Computed values

Crystal & Space group & Case & Theory & Remark & Result & expt. \\
\hline
tantalum niobium nitride (TaNbN) & P4/nmm, no. 129 & - & MACE-MPA-0 (machine-learned potential) & - & min. optical phonon freq. at Γ (imag. as negative) 67.34 cm⁻¹ & - \\
MgSeF & C2/m & - & vdW-DF-cx & - & min. optical phonon freq. at Γ (imag. as negative) 90.41 cm⁻¹ & - \\
tin magnesium oxide (Sn$_3$MgO$_4$) & Amm2, no. 38 & shear strain of +1.5% between the [010] and [100] directions & rVV10 & - & min. optical phonon freq. at Γ (imag. as negative) 73.98 cm⁻¹ & - \\
AgMn2GaTe4 & I-42m & - & MACE-MPA-0 (machine-learned potential) & not the ground state & min. optical phonon freq. at Γ (imag. as negative) 41.29 cm⁻¹ & - \\
TiPdGe & F-43m & +0.75% biaxial strain in the (110) plane & DFT-r2SCAN & - & min. optical phonon freq. at Γ (imag. as negative) 200.5 cm⁻¹ & - \\
LaNiAl$_3$ intermetallic & I$\bar{4}$m2, no. 119 & - & SevenNet-l3i5 (machine-learned potential) & - & min. optical phonon freq. at Γ (imag. as negative) 67.57 cm⁻¹ & - \\
monocalcium aluminate & P2$_1$/m, no. 11 & under uniaxial strain of +1.2% in the [100] direction & DFT-r2SCAN & - & min. optical phonon freq. at Γ (imag. as negative) 152.3 cm⁻¹; ε$_∞$ (isotropic average) 3.089; n$_{avg}$ (long-wavelength limit, mean over directions) 1.758 & unstrained CaAl2O4 (P21/c): refractive index 1.643 (at 589 nm) \\
CuTlGeS$_4$ & I$\bar{4}$, no. 82 & - & DFT-r2SCAN & - & min. optical phonon freq. at Γ (imag. as negative) 67.51 cm⁻¹ & - \\
monoclinic KRbIn2As2O & Cm & - & DFT-PBEsol & - & min. optical phonon freq. at Γ (imag. as negative) 64.99 cm⁻¹ & - \\
Ni2AuZn & Cmmm & - & PET-OMat-S (machine-learned potential) & - & min. optical phonon freq. at Γ (imag. as negative) 51.89 cm⁻¹ & - \\
Pd5ZnAs & P4/mmm & on the lattice of Pd5ZnP & DFT-HSE06 & - & min. optical phonon freq. at Γ (imag. as negative) 93.42 cm⁻¹ & - \\
silver copper bromide (AgCu$_2$Br$_4$) & I$\bar{4}$, no. 82 & in the AgCu$_2$I$_4$ lattice & DFT-PBEsol & - & min. optical phonon freq. at Γ (imag. as negative) 39.52 cm⁻¹ & - \\